Computed values

When epsilon1-Cu$_3$Ge [#59] (+1.2% shear deformation between [001] and [100]) is calculated with DFT (PBEsol), the density of states within about 0.2 eV of the Fermi level is 0.274 states/eV per atom, the energy relative to the unstrained cell is 0.318 meV/atom and the shear stress is 0.660 GPa.

We ran MACE-MPA-0 (machine-learned potential) on orthorhombic La$_3$O$_7$Ta [#65] (biaxially strained by +1% in the (001) plane, cell otherwise fixed) and found that its energy relative to the unstrained cell is 2.678 meV/atom and its mean in-plane stress, positive in tension is 2.698 GPa.

We ran DFT (PBEsol) on InB2P2As [I-4m2] and found that its density is 4.688 g/cm³, its mean distance to the nearest neighbour is 2.115 Å, its lattice constant a is 3.489 Å, its lattice constant c is 15.91 Å and its mean distance from the B site to its 4 nearest neighbours is 2.069 Å.

We ran PBE+U on rhombohedral FeLuO$_6$Sr$_3$ [#167] and found that its volume is 14.5 Å³ per atom.